At the r²SCAN level, Ag2PdSnF8 (space group P-1) shows an electron effective mass m* of 4.30 m_e.
At the r²SCAN level, FeCo3Si4 (space group R3) shows a net spin moment of 0.0 μB/atom.
According to r²SCAN, LaAuZn11 (space group C2/m) has an intensity reflection coefficient at 450 nm of 70 %, an intensity reflection coefficient at 550 nm of 71 %, an intensity reflection coefficient at 633 nm of 68 % and an intensity reflection coefficient at 650 nm of 68 %.
At the r²SCAN level, Y3MgCo8 (space group R3m) shows a plasma frequency of 2.83 eV, a square root of the mean-square Fermi velocity of 2.25 ×10⁵ m/s, a bulk resistivity × electron mean free path of 17.0 ×10⁻¹⁶ Ω m², a minimum plasma frequency of 2.27 eV, a plasma frequency along the direction where it is highest of 3.07 eV and a ρλ along the most favorable axis of 14.6 ×10⁻¹⁶ Ω m².